Computed values

short-circuited Pt(111)/Pca2_1-Hf0.5Zr0.5O2(001)/Pt(111) heterostructure, 8 cation planes thick, ordered alloy, fcc Pt strained to fit the film, abrupt single-domain model, polarization counted from cubic fluorite, polarized from bottom to top, with one O moved from the film's outermost layer into the electrode at the top interface, one per 53 Å², neutral cell by r2SCAN+rVV10 (remark: not checked against measurements; the electrode is strained by up to 5.7%) -> ΔN_e (Bader, defect to bottom electrode's own atoms) 0.07, Bader electron transfer ΔN (defect → top-electrode atoms) -0.03, Bader charge of the moved O -0.81 e, depth of the moved O past the electrode's first metal plane 1.75 Å
short-circuited Ir(110)/Pca2_1-Hf0.5Zr0.5O2(001)/Ir(110) heterostructure, 8 cation planes thick, ordered alloy, fcc Ir strained to fit the film, abrupt single-domain model, polarization counted from cubic fluorite, polarized from bottom to top, with one O moved from the film's outermost layer into the electrode at the bottom interface, one per 79 Å², neutral cell by r2SCAN+rVV10 (remark: not checked against measurements) -> ΔN_e (Bader, defect to bottom electrode's own atoms) 0.07, Bader electron transfer ΔN (defect → top-electrode atoms) -0.05, Bader charge of the moved O -0.86 e, depth of the moved O past the electrode's first metal plane 2.43 Å